| formula | system | method | remark | result |
|---|---|---|---|---|
| bare W(110) surface | Mo(C6H6)2 adsorbed on a full inhibitor layer of aniline (bound by aniline → C6H6N* + ½ H2; 2.7 per nm²), less one molecule per cell,, slab cell with a surface area of 1.48 nm² | rev-vdW-DF2//r²SCAN+rVV10 | not checked against measurements; a structure isn't fully relaxed | molecular adsorption energy, E(surface + molecule) − E(surface) − E(molecule) -0.83 eV |
| bare Mo(110) | reaction AlCl3 → AlCl* + Cl* + Cl*, 1.12 nm² cell | RPBE//r²SCAN+rVV10 | not checked against measurements | energy change of reaction from isolated reactants to adsorbed products -2.30 eV |
| Si0.5Ge0.5(100)-(2×1), with one Cl on each dimer atom | reaction Cl* + PH2(tBu) → H* + PH(tBu)Cl (PH2(tBu) = (tert-butyl)phosphine), 1.22 nm² cell | r²SCAN+rVV10 | this method missed its lab check on barriers; a lower path may exist; a lower, reacted state exists; one random arrangement of the alloy | surface reaction barrier starting from the adsorbed state 2.18 eV |
| bare Ru(0001) | reaction RuO4 → RuO3* + O* at a full inhibitor layer of diethyl sulfide (bound by Et2S → C2H5S* + C2H5*; 2.5 per nm²), less one molecule per cell,, 1.57 nm² cell, gas at 10 Pa | transition-state theory on optB88-vdW//r²SCAN+rVV10 | not checked against measurements; a structure isn't fully relaxed; from a constrained structure, not a true saddle; the inhibitors move aside, over an unknown barrier; the product can fall back, so it assumes a further step that takes 1 s; with estimated vibrations | base-10 logarithm of the per-site net rate in s⁻¹ at 150 °C, assuming no competing reactions 2.2; base-10 logarithm of the per-site net rate in s⁻¹ at 250 °C, assuming no competing reactions 1.9; base-10 logarithm of the per-site net rate in s⁻¹ at 350 °C, assuming no competing reactions 1.7 |
| a-HfO2 with a surface OH coverage of 6.7 per nm² | reaction O-H* + Si2H6 → O-SiH2(SiH3)* + H2, slab cell with a surface area of 1.19 nm² | HSE06-D3(BJ)//r²SCAN+rVV10 | r2SCAN+rVV10 missed its lab check on barriers; one patch of a glass that a learned potential made | surface reaction barrier starting from the adsorbed state 0.82 eV; transition-state level, with the zero of energy at the separated reactants 0.03 eV |
| a-Al2O3 with a surface OH coverage of 7.2 per nm² | reaction O-H* + MoCl5 → O-MoCl4* + HCl at a full inhibitor layer of phenylphosphonic acid (bound by PhPO3H2 + OH* → PC6H6O3* + H2O; 3.6 per nm²), 10 Pa gas pressure, 1.11 nm² cell | transition-state theory on r²SCAN+rVV10 | not checked against measurements; a higher saddle may lie on the way; one patch of a glass that a learned potential made; other bonds change too; the slab has a lower form; with estimated vibrations | base-10 logarithm of the per-site net rate in s⁻¹ at 250 °C, assuming no competing reactions -29.4; base-10 logarithm of the per-site net rate in s⁻¹ at 400 °C, assuming no competing reactions -23.4; base-10 logarithm of the per-site net rate in s⁻¹ at 550 °C, assuming no competing reactions -19.6 |
| hydroxylated (0001) face of hexagonal La2O3 at an areal OH density of 10.0 nm⁻² | reaction MoCl5 → MoCl4* + Cl* at a full inhibitor layer of aniline (bound by aniline + OH* → C6H6N* + H2O; 3.3 per nm²), slab cell with a surface area of 1.20 nm² | optB88-vdW//r²SCAN+rVV10 | not checked against measurements; a higher saddle may lie on the way; an unconfirmed saddle; other bonds change too; the adsorbed precursor is ionized, so this holds only at about one per cell; the inhibitors move aside, over an unknown barrier; the slab has a lower form; the surface has many forms, and lower ones may exist | surface reaction barrier starting from the adsorbed state 0.81 eV |
| (0001) surface of wurtzite CoO bearing 5.7 bridging OH groups per square nanometre, representing cobalt native oxide | reaction Ru(tmm)(CO)3 → C7H5O3Ru* + H* (by C-H scission; Ru(tmm)(CO)3 = tricarbonyl(trimethylenemethane)ruthenium) at a full inhibitor layer of butanethiol (bound by BuSH + OH* → C4H9S* + H2O; 5.7 per nm²), 10 Pa gas pressure, 1.40 nm² cell | transition-state theory on r²SCAN+rVV10 | not checked against measurements; a structure isn't fully relaxed; from a constrained structure, not a true saddle; the final products' energy is unknown; with estimated vibrations | base-10 logarithm of the per-site net rate in s⁻¹ at 150 °C, assuming no competing reactions -73.4; base-10 logarithm of the per-site net rate in s⁻¹ at 250 °C, assuming no competing reactions -59.5; base-10 logarithm of the per-site net rate in s⁻¹ at 350 °C, assuming no competing reactions -50.0 |
| amorphous Si3N4 with 4.3×10¹⁴ cm⁻² NH2 and 4.3×10¹⁴ cm⁻² NH | reaction [C6H5O]* + Ru(EtCp)2 → EtCp* + [C6H5O]Ru(EtCp) (Ru(EtCp)2 = bis(ethylcyclopentadienyl)ruthenium) at a full inhibitor layer of phenol (bound by phenol → C6H5O* + H*; 1.7 per nm²), 10 Pa gas pressure, 1.16 nm² cell | transition-state theory on ωB97M-V//r²SCAN+rVV10 | not checked against measurements; from a constrained structure, not a true saddle; its edge-sharing tetrahedra may be unusually reactive; one patch of a glass that a learned potential made; the final products' energy is unknown; the slab has a lower form; with estimated vibrations | base-10 logarithm of the per-site net rate in s⁻¹ at 150 °C, assuming no competing reactions -58.1; base-10 logarithm of the per-site net rate in s⁻¹ at 250 °C, assuming no competing reactions -47.2; base-10 logarithm of the per-site net rate in s⁻¹ at 350 °C, assuming no competing reactions -39.9 |
| bare TiN(100) | reaction [C8H17O3P]H* + Ru(EtCp)2 → [C8H17O3P]Ru(EtCp)* + EtCpH (Ru(EtCp)2 = bis(ethylcyclopentadienyl)ruthenium) at a full inhibitor layer of octylphosphonic acid (bound by OctPO3H2 → PC8H18O3* + ½ H2; 5.0 per nm²), less one molecule per cell,, 1.78 nm² cell | rev-vdW-DF2//r²SCAN+rVV10 | not checked against measurements; a lower path may exist; from a constrained structure, not a true saddle; its electronic state is in doubt | surface reaction barrier starting from the adsorbed state 7.96 eV |
| 2×1-reconstructed Ge(100) with both atoms of each dimer terminated by one H apiece | reaction Ge-H* + Ru(EtCp)2 → Ge-Ru(EtCp)* + EtCpH (Ru(EtCp)2 = bis(ethylcyclopentadienyl)ruthenium), 10 Pa gas pressure, 1.28 nm² cell | transition-state theory on optB88-vdW//r²SCAN+rVV10 | r2SCAN+rVV10 missed its lab check on sticking probabilities; a lower path may exist; with estimated vibrations | base-10 logarithm of the per-site net rate in s⁻¹ at 150 °C, assuming no competing reactions -14.7; base-10 logarithm of the per-site net rate in s⁻¹ at 250 °C, assuming no competing reactions -11.0; base-10 logarithm of the per-site net rate in s⁻¹ at 350 °C, assuming no competing reactions -8.5; base-10 logarithm of the per-site net rate in s⁻¹ at 450 °C, assuming no competing reactions -6.7 |
| bare C54-TiSi2(001) | H2O adsorbed on a full inhibitor layer of butanethiol (bound by BuSH → C4H9S* + H*; 5.1 per nm²), 1.57 nm² cell | optB88-vdW//r²SCAN+rVV10 | r2SCAN+rVV10 missed its lab check on layers' densities and losses; the slab has a lower form | molecular adsorption energy, E(surface + molecule) − E(surface) − E(molecule) -0.23 eV |
| α-cristobalite SiO2(101) with 4.9 Cl per nm² | reaction MoOCl4 → MoOCl4(Cl)* (in which the surface's Si-Cl bond parts, with what it took from the surface in brackets), 1.63 nm² cell, gas at 10 Pa | transition-state theory on ωB97M-V//r²SCAN+rVV10 | r2SCAN+rVV10 missed its lab check on sticking probabilities; the product can fall back, so it assumes a further step that takes 1 s | base-10 logarithm of the per-site net rate in s⁻¹ at 150 °C, assuming no competing reactions -17.8; base-10 logarithm of the per-site net rate in s⁻¹ at 250 °C, assuming no competing reactions -17.0; base-10 logarithm of the per-site net rate in s⁻¹ at 350 °C, assuming no competing reactions -16.5; base-10 logarithm of the per-site net rate in s⁻¹ at 450 °C, assuming no competing reactions -16.1 |
| a-Si2N2O with mixed termination (1.7 NH2 + 3.4 OH + 3.4 NH per nm²) | reaction N-H* + MoCl5 → N-MoCl4* + HCl, 10 Pa gas pressure, 1.18 nm² cell | transition-state theory on rev-vdW-DF2//r²SCAN+rVV10 | this method missed its lab check on sticking probabilities; includes a surface proton's move; its edge-sharing tetrahedra may be unusually reactive; one patch of a glass that a learned potential made; the slab has a lower form; with estimated vibrations | Arrhenius activation energy of the reaction from the adsorbed state at 250 °C 0.80 eV; log10 of the first-order rate constant for reaction of the adsorbed species, in s⁻¹, at 250 °C 5.1 |
| uncovered cubic TaN(100) in a distorted form | reaction pyridine → C5H4N* + H* (by C-H scission, on the surface's metal atoms), slab cell with a surface area of 1.54 nm² | RPBE//r²SCAN+rVV10 | r2SCAN+rVV10 missed its lab check on barriers; a structure isn't fully relaxed; its electronic state is in doubt; the ideal slab's distortion is peculiar to this cell | surface reaction barrier starting from the adsorbed state 0.73 eV; transition-state level, with the zero of energy at the separated reactants 0.15 eV |
| bare Cu(111) | reaction CoCp(CO)2 → Co(CO)2* + C5H5* (CoCp(CO)2 = dicarbonyl(cyclopentadienyl)cobalt) at a full inhibitor layer of butanethiol (bound by BuSH → C4H9S* + ½ H2; 6.1 per nm²), 1.48 nm² cell, gas at 10 Pa | transition-state theory on optB88-vdW//r²SCAN+rVV10 | not checked against measurements; a structure isn't fully relaxed; from a constrained structure, not a true saddle; the inhibitors move aside, over an unknown barrier; with estimated vibrations | log10 of the first-order rate constant for reaction of the adsorbed species, in s⁻¹, at 250 °C -51.4 |
| amorphous TiO2 with 4.1 OH per nm², carrying the product of O-H* + MoO2Br2 → O-MoO2Br* + HBr | reaction MoO2Br* + H2 → MoHO2* + HBr, 1.46 nm² cell, gas at 10 Pa | transition-state theory on ωB97M-V//r²SCAN+rVV10 | not checked against measurements; one patch of a glass that a learned potential made; the precursor's own reaction is doubtful | Arrhenius activation energy of the reaction from the adsorbed state at 250 °C 1.34 eV; log10 of the first-order rate constant for reaction of the adsorbed species, in s⁻¹, at 250 °C -3.2; log10 of the reverse rate constant in s⁻¹ at 250 °C 6.0; Arrhenius desorption energy E_des of the gaseous product, T = 250 °C 0.30 eV; log10 k in s⁻¹ for the product desorption step at 250 °C 12.0; lg of the reactive collision probability at the surface at 250 °C -15.5 |
| amorphous InGaZnO4 with 6.9 OH per nm² | reaction Ru(dmbd)(CO)3 → Ru(dmbd)(CO)2* + CO (Ru(dmbd)(CO)3 = tricarbonyl(2,3-dimethylbutadiene)ruthenium), 1.16 nm² cell | optB88-vdW//r²SCAN+rVV10 | r2SCAN+rVV10 missed its lab check on barriers; one patch of a glass that a learned potential made; the slab has a lower form | surface reaction barrier starting from the adsorbed state 1.42 eV; transition-state level, with the zero of energy at the separated reactants 0.40 eV |
| bare Cu(111) surface relative to amorphous SiO2 with 4.1 OH nm⁻² | initial uptake of Si(NCO)4 with no inhibitor, partial pressure of the precursor: 10 Pa | transition-state theory on rev-vdW-DF2//r²SCAN+rVV10 (no better than guessing on published processes) | this method missed its lab check on sticking probabilities; first steps on ideal surfaces, not a film's selectivity; one patch of a glass that a learned potential made; the reference surface relaxed to a lower form; the slab has a lower form; this approach missed its lab check on selectivity; uptake on Cu(111) may be too high | log10[uptake rate on Cu(111) / uptake rate on SiO2] at 150 °C -2.9 |
| a-Ta2O5 with a surface OH coverage of 4.7 per nm² | reaction Mo(MeCp)(CO)2(NO) → Mo(MeCp)(CO)(NO)* + CO (Mo(MeCp)(CO)2(NO) = dicarbonyl(methylcyclopentadienyl)(nitrosyl)molybdenum), 10 Pa gas pressure, 1.27 nm² cell | transition-state theory on r²SCAN+rVV10 | this method missed its lab check on sticking probabilities; one patch of a glass that a learned potential made; other bonds change too; the slab has a lower form; with estimated vibrations | log10 of the first-order pre-exponential factor for reaction of the adsorbed species in s⁻¹ at 250 °C 12.3; log10 of the first-order rate constant for reaction of the adsorbed species, in s⁻¹, at 250 °C -0.9 |
| hydrogen-terminated silicon (110) surface with one H atom on each topmost Si | reaction Si-H* + MoCl5 → Si-MoCl4* + HCl, slab cell with a surface area of 1.25 nm² | HSE06-D3(BJ)//r²SCAN+rVV10 | not checked against measurements | energy change of reaction from isolated reactants to adsorbed products 0.11 eV; ΔE, separated reactants → separated products 0.32 eV; ΔE_rxn (separated reactants → separated products, surface annealed) 0.04 eV; E_des of the gaseous product 0.21 eV |
| 4H-SiC(0001) surface with one OH group bonded to each topmost Si | reaction O-H* + Hf(MeCp)2Me(OMe) → O-Hf(MeCp)2Me* + MeOH (Hf(MeCp)2Me(OMe) = methoxo(methyl)bis(methylcyclopentadienyl)hafnium), 10 Pa gas pressure, 0.98 nm² cell | transition-state theory on rev-vdW-DF2//r²SCAN+rVV10 | this method missed its lab check on sticking probabilities; on the hexagonally stacked one of this polytype's two terraces; with estimated vibrations | base-10 logarithm of the per-site net rate in s⁻¹ at 150 °C, assuming no competing reactions -17.2; base-10 logarithm of the per-site net rate in s⁻¹ at 250 °C, assuming no competing reactions -14.8; base-10 logarithm of the per-site net rate in s⁻¹ at 350 °C, assuming no competing reactions -13.1; base-10 logarithm of the per-site net rate in s⁻¹ at 450 °C, assuming no competing reactions -11.9 |
| amorphous MoO3 with 4.1 OH per nm² (a model of molybdenum's native oxide) | (2,4-dimethylpentadienyl)(ethylcyclopentadienyl)ruthenium adsorbed, 1.46 nm² cell | transition-state theory on rev-vdW-DF2//r²SCAN+rVV10 | not checked against measurements; an electron probably moves on adsorption; its electronic state is in doubt; one patch of a glass that a learned potential made; the adsorbed molecule is an ion | Arrhenius parameter Ea of molecular desorption at 250 °C 1.19 eV; log10 of the first-order rate constant for molecular desorption in s⁻¹ at 150 °C 3.3; log10 of the first-order rate constant for molecular desorption in s⁻¹ at 250 °C 6.1; log10 of the first-order rate constant for molecular desorption in s⁻¹ at 350 °C 7.9; log10 of the first-order rate constant for molecular desorption in s⁻¹ at 450 °C 9.2 |
| clean (111) face of CoSi2 exposing a Si-Co-Si triple layer | reaction MoCl5 → MoCl4* + Cl* at a full inhibitor layer of (dimethylamino)trimethylsilane (bound by SiMe3(NMe2) → SiC5H14N* + H*; 2.7 per nm²), slab cell with a surface area of 1.10 nm² | r²SCAN+rVV10 | not checked against measurements; includes a rearrangement of the surface; other bonds change too; the inhibitors move aside, over an unknown barrier | energy change of reaction from isolated reactants to adsorbed products -2.57 eV |
| disordered RuO2 layer on Ru(0001), with 3.8 OH per nm² (a model of ruthenium's native oxide) | reaction Ru(EtCp)2 → Ru(EtCp)* + EtCp* (Ru(EtCp)2 = bis(ethylcyclopentadienyl)ruthenium), 1.57 nm² cell | rev-vdW-DF2//r²SCAN+rVV10 | r2SCAN+rVV10 missed its lab check on barriers; a lower path may exist; its electronic state is in doubt; one patch of a glass that a learned potential made; the saddle covers only part of the step | surface reaction barrier starting from the adsorbed state 1.78 eV; transition-state level, with the zero of energy at the separated reactants 0.75 eV |
| bare Rh(111) | reaction MoO2Cl2 → MoO2Cl* + Cl* at a full inhibitor layer of butanethiol (bound by BuSH → C4H9S* + ½ H2; 7.0 per nm²), less one molecule per cell,, 0.99 nm² cell, gas at 10 Pa | transition-state theory on r²SCAN+rVV10 | not checked against measurements; r2SCAN+rVV10's magnetism here may be an artefact; the reference layer relaxed to a lower form; with estimated vibrations | log10 of the first-order pre-exponential factor for reaction of the adsorbed species in s⁻¹ at 400 °C 12.6; log10 of the first-order rate constant for reaction of the adsorbed species, in s⁻¹, at 400 °C 0.5 |
| AlN(0001) with 0.75 ML NH2 and 0.25 ML NH3 on the surface Al atoms, after the reaction N-H* + MoO2Br2 → N-MoO2Br* + HBr | reaction MoO2Br* + H2 → MoHO2* + HBr, slab cell with a surface area of 1.00 nm² | ωB97M-V//r²SCAN+rVV10 | not checked against measurements; the polar slab has an unscreened field; the precursor's own reaction is doubtful | ΔE, separated reactants → separated products 1.32 eV |